{"formula": "rhombohedral In3Al2NP4", "sg": "R3m", "xc": "GFN1-xTB (tight binding)", "elastic constant C44 [GPa]": 21.71}
{"formula": "orthorhombic TiWSi4", "sg": "Amm2", "xc": "r2SCAN meta-GGA", "longest distance from Ti to its first shell of neighbours [Å]": 2.702}